Calculated properties

According to HSE06@PBE, fluorite-type SrF<sub>2</sub> has a computed band gap of 8.84 eV.

At the SevenNet-l3i5 (machine-learned potential) level, NiZnGaBi (space group P3m1, #156) shows a shear modulus (Hill average) of 13.07 GPa, a Young's modulus (Hill average) of 36.47 GPa, an elastic constant C11 of 77.62 GPa, an elastic constant C12 of 47.04 GPa, an elastic constant C13 of 49.76 GPa and an elastic constant C33 of 74.66 GPa.

According to MACE-MPA-0 (machine-learned potential), the (001) surface of Au2Ni3Sn2 (space group C2/m) (15.1 Å film) has a surface energy of 0.96 J/m2.

At the GGA-PBE level, the (100) surface of Ta2Nb3N5 (space group C2) (5.2 Å film) shows a computed smallest direct gap of 0.187 eV.

At the GGA-PBEsol level, the (11-20) surface of Al2GaP2As (space group P3m1) (7.8 Å film) shows a computed smallest direct gap of 1.378 eV.

According to SCAN, P on the N site in TiTaCN (space group R3m, #160) (25% P) has a density of states within about 0.4 eV of the Fermi level of 0.315 states/eV per atom.

According to rVV10, a sheet of Bi3SbS2Te4 (space group Cm) (1 layer) (remark: doubtful) has an ionization energy of 5.35 eV.

At the LDA (VWN) level, a slab model of the (001) surface of ScSb (about 12 Å thick) shows a density of states within about 0.2 eV of the Fermi level of 0.188 states/eV per atom.

According to r²SCAN+rVV10, the (11-20) surface of Al4P2AsSb (space group R3m) (8.0 Å film) has a computed band gap of 1.20 eV.

At the MACE-MPA-0 (machine-learned potential) level, a (101)-oriented ZnIn<sub>2</sub> surface (space group I4/mcm, #140) (6.3 Å film) shows a surface energy of 0.44 J/m2.

At the r²SCAN level, F on the O site (site 3 of 4) in K<sub>6</sub>Si<sub>2</sub>O<sub>7</sub> (space group P2<sub>1</sub>/c, #14) (1 in 14) shows a substitution energy of 1.47 eV.

According to rev-vdW-DF2, a 2D sheet of Sb<sub>2</sub>S<sub>3</sub> (space group P-3m1, #164) (1 layer) has a mean electron mass of 0.16 m_e.

According to GGA-PBEsol, a (10-10)-oriented ordered W<sub>0.5</sub>Mo<sub>0.5</sub>Si surface (space group P-3m1, #164) (10.7 Å film) has a surface energy of 2.34 J/m2.

At the SevenNet-0 (machine-learned potential) level, Cu<sub>2</sub>Ga<sub>2</sub>Se<sub>3</sub>S (space group I4/mmm, #139) shows an energy of formation of -0.21 eV/atom.

At the rSCAN level, HfSSe (space group P2<sub>1</sub>/m, #11) shows a computed band gap of 1.03 eV.

According to r²SCAN+rVV10, Mo₂ReS₈Ta (space group Pmm2, #25) has a computed widest gap near the Fermi level of 0.742 eV and a computed gap between filled and empty levels of 0.742 eV.